Simulation summary

| Compound | Space group | Case | Method | Remark | Result |
|---|---|---|---|---|---|
| β-Fe2PO5 | - | +1% uniaxial deformation along [110] | r2SCAN | doubtful: the result may have an error that comes from the set-up or the analysis | density of states N(E) averaged over approximately E_F ± 0.4 eV 0.134 states/eV per atom |
| LuBa2Cu3O6 | P4/mmm | - | PBEsol | doubtful: the average over energy may be far from the value at the Fermi level itself, and can even change the other way | density of states N(E) averaged over approximately E_F ± 0.4 eV 0.381 states/eV per atom |
| TiMoN2 | P-6 | +4.5% biaxial strain in the (0001) plane, other dimensions held | PBEsol | - | density of states N(E) averaged over approximately E_F ± 0.4 eV 0.211 states/eV per atom; elastic strain energy 83.98 meV per atom; average in-plane stress (tensile positive) 26.85 GPa |
| Sn2Si6C7Ge | P3m1 | under biaxial strain of +1.6% in the (0001) plane | GFN1-xTB (tight binding) | - | density of states N(E) averaged over approximately E_F ± 0.4 eV 0.038 states/eV per atom; elastic strain energy 7.133 meV per atom; average in-plane stress (tensile positive) 5.373 GPa |
| C14 Laves phase MgZn2 | - | - | LDA | doubtful | density of states N(E) averaged over approximately E_F ± 0.4 eV 0.281 states/eV per atom |
| GePtS2Se2 | P3m1 | under biaxial strain of -3% in the (0001) plane | optB88-vdW | doubtful: the average over energy may be far from the value at the Fermi level itself, and can even change the other way | density of states N(E) averaged over approximately E_F ± 0.4 eV 0.172 states/eV per atom |
| Co7PtPd6 | P4/mmm | at 4 GPa | vdW-DF2 | - | density of states N(E) averaged over approximately E_F ± 0.4 eV 1.161 states/eV per atom; spin polarization near E_F -74.68 %; highest spin moment of any atom 1.825 Bohr magnetons |
| TiTa2V5C4 | P3m1 | under biaxial strain of -3% in the (0001) plane | PBEsol | - | density of states N(E) averaged over approximately E_F ± 0.4 eV 0.586 states/eV per atom; elastic strain energy 36.38 meV per atom; average in-plane stress (tensile positive) -17.61 GPa |
| CoNi2B3 | C2/m | - | rSCAN | - | density of states N(E) averaged over approximately E_F ± 0.4 eV 0.343 states/eV per atom |
| Ta3Nb4VN8 | Cm | under biaxial strain of +2.4% in the (001) plane | r2SCAN | - | density of states N(E) averaged over approximately E_F ± 0.4 eV 0.110 states/eV per atom; elastic strain energy 27.73 meV per atom; average in-plane stress (tensile positive) 16.50 GPa |
| HfTiVN3 | P-3m1 | P-3m1-ordered, unlike-pair fraction 33% | WC | - | density of states N(E) averaged over approximately E_F ± 0.4 eV 0.537 states/eV per atom |
| Ti2TaCo6Al3 | Pmm2 | - | optB86b-vdW | - | density of states N(E) averaged over approximately E_F ± 0.4 eV 0.750 states/eV per atom; spin polarization near E_F -0.28 %; highest spin moment of any atom 0.190 Bohr magnetons |